DFT results

Formula  Symmetry  Method  Main component Vzz of the EFG tensor at Nb [×10²¹ V/m²]  Nb quadrupolar asymmetry parameter ηQ  Absolute value of eQV_zz/h at the niobium nucleus [MHz]  Highest nuclear quadrupole resonance frequency of niobium [MHz]  Main component Vzz of the EFG tensor at Sb [×10²¹ V/m²]  Sb quadrupolar asymmetry parameter ηQ
triclinic NbSbF10  P-1  r2SCAN+rVV10  -12.5  0.49  96.6  15.8  -9.23  0.71